PBEsol predicts that Al3 Au2 Cu1 Hf3(10-10) surface (P-62m) (film thickness 11.6 Å) has a γ<sub>surf</sub> of 2.03 J/m².
MACE-MPA-0 (machine-learned potential) gives Al3 Co2 Ti1(1 1 0) surface (P4/mmm) (film thickness 7.9 Å) a γ<sub>surf</sub> of 1.89 J/m².
Measurements on SiO2 (quartz, P3121) find a mean surface energy of 0.78 J/m² (powder). MACE-MPA-0 (machine-learned potential) gives a (0001)-oriented surface of quartz (SiO<sub>2</sub>) (P3<sub>2</sub>21) (film thickness 9.1 Å) a γ<sub>surf</sub> of 2.20 J/m².
PBEsol predicts that the (100) surface of Ni7As2Te (I4/mmm) (5.7 Å film) has a γ<sub>surf</sub> of 1.33 J/m².
r2SCAN predicts that Ag1 Co2 Cu1(11-20) surface (R3m) (film thickness 7.8 Å) has a γ<sub>surf</sub> of 1.48 J/m².
LDA predicts that Cd2 Pb1 Se1 Te2(0 1 0) surface (Cm) (film thickness 11.3 Å) (remark: doubtful: it includes the strain energy of another functional's geometry) has a γ<sub>surf</sub> of 0.31 J/m².
PBEsol predicts that Al5 Co4 V1(1 1 0) surface (P4/mmm) (film thickness 7.9 Å) has a γ<sub>surf</sub> of 2.34 J/m².
HSE06 gives Rh2 Ta1 Zn1(1 0 0) surface (I4/mmm) (film thickness 10.2 Å) (remark: doubtful: it includes the strain energy of another functional's geometry) a γ<sub>surf</sub> of 2.57 J/m².